formula	case	theory	remark	E_m of the substitutional Hf–Rh vacancy pair along [-101] [eV]	E_m of the substitutional Hf–Rh vacancy pair along [1-21] [eV]
Hf diffusion along the Rh(111)/Al-terminated α-Al2O3(0001) coincidence interface	matched at 3:1 surface cells, rotated by 30°, Al2O3 strained by -2.2% and -2.2%	RPBE	the same calculation in r2SCAN missed its lab check; an idealized interface; the cell's two interfaces act on each other across the thin layer	1.75	1.75